Computed values

| Crystal | Case | Theory | Remark | Result |
|---|---|---|---|---|
| combined attack of HF and H₃O⁺ on a GeH₂(OH)-SiH₃ cluster representing SiGe with Ge–Si bond rupture in aqueous medium | 3 further explicit waters, etchant at 1 mol/L, its parts already together, an alternative to the lowest path found, associative path | ωB97M-V/C-PCM//B3LYP-D4 | this method missed its lab check; ωB97M-V's barriers for Ge and SiGe are far above those from measured etch rates | free energy of activation ΔG_act (25 °C, max. rise from reactants or any prior minimum) 173.5 kJ/mol |
| amorphous indium gallium zinc oxide with an atomic ratio of In:Ga:Zn = 2:1:3 | O atom (of a hydroxyl; neighbours Zn at 1.99 Å (which has 4 O), Zn at 2.13 Å (4 O), Zn at 2.16 Å (5 O); H at 0.987 Å; 0.99 Å from the defect) at interstitial H (charge +1; as a hydroxyl; nearest metals Zn at 2.3 Å, Zn at 2.5 Å, Zn at 2.5 Å, Zn at 2.6 Å and Ga at 2.8 Å), 1 eV broadening, energy scale calibrated to ZnO's measured peak | r2SCAN with a full core hole | not checked against measurements; a learned potential made the glass | O K-edge absorption cross section at the 1st of 2 peaks 1.28 Mb; O K-edge absorption cross section at the 2nd of 2 peaks 1.22 Mb |
| uncovered (010) surface of beta-phase Ga₂O₃ | etch step CH3F(g) → CH3 (on 1 O) + F (on 2 Ga), with the surface's Ga-O parted (CH3F breaking its C-F bond), 1.37 nm² cell | RPBE//r2SCAN+rVV10 | not checked against measurements; the surface is metastable, as it has a lower form | ΔE‡ relative to the adsorbed reactants 1.49 eV; TS energy relative to isolated reactants 1.28 eV; E_a,rev 2.73 eV |
| amorphous In2O3 | O atom (bonded to 4 In; 3.61 Å from the defect) at interstitial H (charge -1; as a hydroxyl; nearest metals In at 2.6 Å, In at 2.7 Å, In at 2.8 Å, In at 3.5 Å and In at 3.6 Å) | HSE06 on r2SCAN geometries | such values missed their lab check; a learned potential made the glass; the structure isn't a minimum in HSE06; it may ionize in a larger cell; metals trap two of the electrons, and in HSE06 such forms are almost never as stable as charge +1; includes a lasting rearrangement of the glass; the sign means little, as η is near 1 | ¹⁷O C_Q -2.61 MHz |
| cubic scandium(III) oxide | V_O-F_O associate, charge -1 | DFT-r2SCAN | such values missed their lab check | O 1s initial-state CLS (binding-energy scale, perfect-crystal reference) of one atom at a distance of 4.2 Å from the defect centre -0.24 eV; O 1s initial-state CLS (binding-energy scale, perfect-crystal reference) of one atom at a distance of 4.3 Å from the defect centre -0.25 eV; O 1s initial-state CLS (binding-energy scale, perfect-crystal reference) of one atom at a distance of 5.2 Å from the defect centre -0.35 eV |
| gaseous Nb(CH3O)(CH3)2Cl2 | - | ωB97X-D3(BJ) | - | μ_tot 4.89 D |
| amorphous In-Ga oxide (In:Ga = 1:5) | O atom (bonded to 1 In and 3 Ga; 2.83 Å from the defect) at an O vacancy holding two H (charge +2; as one H on metal and a hydroxyl; the missing O was bonded to 3 Ga; nearest metals Ga at 1.9 Å, Ga at 2.2 Å, Ga at 2.3 Å, In at 3.5 Å and Ga at 3.7 Å) | DFT-r2SCAN | not checked against measurements; a learned potential made the glass; without the cell's charged background, about 0.2 eV higher per unit of positive charge; with the core hole its sign may differ | initial-state oxygen 1s core-electron binding energy minus its mean value in the film without defects 1.04 eV; ΔE_B(O 1s, initial state) with respect to the same site in the defect-free cell -0.06 eV |
| the gas-phase protolysis Ru(C2H5)Cp(CO)2 + CH3CH2OH → Ru(CH3CH2O)Cp(CO)2 + C2H6 | - | ωB97X-D3(BJ) | - | length of the reacting Ru–C bond in the first reactant 2.13 Å; first-reactant Mayer bond order for the Ru–C bond that undergoes reaction 0.91; q(Ru) (Hirshfeld, reactant 1) 0.33 e; length of the reacting H–O bond in the second reactant 0.96 Å; Mayer bond order of the second reactant's reacting hydrogen–oxygen bond 0.98 |